When the recoil ejection of H from the surface of initially clean W(110) surface with H at a coverage of 14.2 × 10¹⁴ cm⁻² (kick along the outward normal to the H atom, which has 3 H-W bonds to the surface and is outermost, 0.85 nm² cell at 0 K, one trajectory after a recoil of 3.294 eV) is calculated with r²SCAN molecular dynamics, the maximum attractive force on the departing H atom is 2.11 eV/Å, the hydrogen height increase Δh at peak force is 0.89 Å, the exit angle relative to the surface normal as the hydrogen breaks free is 34 deg, the tangential kinetic energy of the hydrogen atom as it breaks free of the surface is 0.07 eV, the substrate kinetic energy as the hydrogen atom escapes from the surface is 0.01 eV and the maximum displacement magnitude among slab atoms when the H recoil has just cleared the surface is 0.04 Å.